First-principles data

Compound & Symmetry & Case & Functional & Remark & Result \\
\hline
CoFe$_5$Mn$_2$ & I4/mmm, no. 139 & - & DFT-PBEsol & - & density of states within about 0.4 eV of the Fermi level 1.202 states/eV per atom; spin polarisation near the Fermi level 34.54 %; largest spin moment on one atom 2.130 μB \\
Al$_{12}$Ru & Im-3, no. 204 & neutral ruthenium-on-aluminum antisite defect, 26-atom supercell & DFT-HSE06 & - & density of states within about 0.4 eV of the Fermi level 0.279 states/eV per atom \\
CaZn & Cmcm, no. 63 & neutral missing calcium atom, 24-atom supercell & DFT-r2SCAN & - & density of states within about 0.4 eV of the Fermi level 0.717 states/eV per atom \\
CMgSbSc$_2$ & P2/m, no. 10 & - & DFT-HSE06 & - & density of states within about 0.4 eV of the Fermi level 0.324 states/eV per atom \\
C$_5$Nb$_4$W$_2$ & C2, no. 5 & - & DFT-PBEsol & - & density of states within about 0.4 eV of the Fermi level 0.389 states/eV per atom \\
HfNi2Si2 & I4/mmm & Mg substituting for Hf, 1 in 5 & DFT-r2SCAN & - & density of states within about 0.4 eV of the Fermi level 0.519 states/eV per atom \\
Ti4Mn3Rh & Pmmm & - & DFT-r2SCAN & doubtful & density of states within about 0.4 eV of the Fermi level 0.681 states/eV per atom; spin polarisation near the Fermi level -64.32 %; largest spin moment on one atom 1.559 μB \\
Ge$_3$Zr$_5$ & Fmmm, no. 69 & antimony dopant on a germanium site (9-fold site), sublattice concentration 1/12 & r²SCAN+SOC & - & density of states within about 0.4 eV of the Fermi level 0.843 states/eV per atom \\
AuIn$_3$N$_4$Sr$_4$ & I4mm, no. 107 & - & DFT-HSE06 & - & density of states within about 0.4 eV of the Fermi level 0.192 states/eV per atom \\
La2Pd4InSi3 & P-4m2 & neutral H interstitial, 30-atom cell & DFT-r2SCAN & - & density of states within about 0.4 eV of the Fermi level 0.498 states/eV per atom \\
MnNb$_3$Se$_6$ & P6$_3$22, no. 182 & - & DFT-PBEsol & - & density of states within about 0.4 eV of the Fermi level 0.408 states/eV per atom; largest spin moment on one atom 3.711 μB \\
ordered Ru$_2$ZnSn$_{0.5}$Ge$_{0.5}$ & P4/mmm, no. 123 & - & DFT-r2SCAN & - & density of states within about 0.4 eV of the Fermi level 0.865 states/eV per atom \\